## KLaAsCl (space group R3m)
PET-OMAD-S (machine-learned potential) results
Hill shear modulus: 13.23 GPa
modulus of elasticity (Hill average): 34.29 GPa
c11: 50.26 GPa
c12: 24.71 GPa
c13: 16.75 GPa
c33: 39.46 GPa

## hexagonal rubidium iodide (space group P6_3/mmc, #194), at a pressure of 1 GPa
GGA-PBE results
Hill shear modulus: 4.99 GPa
modulus of elasticity (Hill average): 13.38 GPa
c11: 17.02 GPa
c12: 12.15 GPa
c13: 11.21 GPa
expt.: RbI (Fm-3m) at ambient pressure: Young's modulus 13 GPa (polycrystal, 298 K); RbI (rock salt, Fm-3m) at ambient pressure: shear modulus 4.99 GPa (295 K, Hill average of measured single-crystal constants, ultrasonic pulse)

## trigonal HgSeTeZn (space group P3m1, #156)
MACE-MPA-0 (machine-learned potential) results
Hill shear modulus: 16.80 GPa
modulus of elasticity (Hill average): 44.39 GPa
c11: 63.51 GPa
c12: 32.94 GPa
c13: 24.87 GPa
c33: 79.86 GPa

## trigonal CGe3 (space group P-3m1, #164)
GFN1-xTB (tight binding) results
Hill shear modulus: 30.37 GPa
modulus of elasticity (Hill average): 82.64 GPa
c11: 133.8 GPa
c12: 94.77 GPa
c13: 57.57 GPa
c33: 203.7 GPa

## orthorhombic ordered Hf1.5Zr0.5N (space group Amm2, #38)
PET-OMAD-S (machine-learned potential) results
Hill shear modulus: 83.21 GPa
modulus of elasticity (Hill average): 216.7 GPa

## monoclinic AsMoP3W (space group Cm, #8)
PET-MAD-S 1.6 (machine-learned potential) results
Hill shear modulus: 111.1 GPa
modulus of elasticity (Hill average): 269.2 GPa
Poisson's ratio from the Hill-averaged bulk and shear moduli: 0.211
longitudinal wave velocity of the polycrystalline aggregate: 6.139 km s⁻¹
polycrystalline transverse sound velocity: 3.714 km s⁻¹
elastic Debye temperature θD: 491.5 K

## cubic barium hexaboride (space group Pm-3m, #221)
GGA-PBEsol results
Hill shear modulus: 134.1 GPa
modulus of elasticity (Hill average): 310.4 GPa
c11: 396.0 GPa
c12: 28.67 GPa
c44: 108.4 GPa
Poisson's ratio from the Hill-averaged bulk and shear moduli: 0.158
expt.: Young's modulus 385 GPa (CaB6 type)

## SnSiO4 (space group Cmmm)
GGA-PBEsol results
Hill shear modulus: 128.6 GPa
modulus of elasticity (Hill average): 327.5 GPa
Poisson's ratio from the Hill-averaged bulk and shear moduli: 0.274
longitudinal wave velocity of the polycrystalline aggregate: 8.393 km s⁻¹
polycrystalline transverse sound velocity: 4.683 km s⁻¹

## ZnHg5S6 (space group Pm)
SevenNet-l3i5+D3(BJ) (machine-learned potential) results
Hill shear modulus: 12.88 GPa
modulus of elasticity (Hill average): 35.97 GPa
Poisson's ratio from the Hill-averaged bulk and shear moduli: 0.396
longitudinal wave velocity of the polycrystalline aggregate: 3.260 km s⁻¹
polycrystalline transverse sound velocity: 1.353 km s⁻¹
elastic Debye temperature θD: 156.3 K

## rhombohedral C10GeSi8Sn (space group R3m, #160)
GGA-PBEsol results
Hill shear modulus: 163.2 GPa
modulus of elasticity (Hill average): 387.4 GPa
c11: 444.8 GPa
c12: 107.8 GPa
c13: 60.92 GPa

## tetragonal CdMgO4Zn2 (space group P-42m, #111)
SevenNet-0 (machine-learned potential) results
Hill shear modulus: 33.86 GPa
modulus of elasticity (Hill average): 92.57 GPa
c11: 139.7 GPa
c12: 105.5 GPa
c13: 104.6 GPa
c33: 135.3 GPa

## tetragonal F4MgNa2 (space group I4/mmm, #139)
PET-MAD-S 1.6 (machine-learned potential) results
Hill shear modulus: 34.86 GPa
modulus of elasticity (Hill average): 88.01 GPa
c11: 132.6 GPa
c12: 22.73 GPa
c13: 32.21 GPa
c33: 116.0 GPa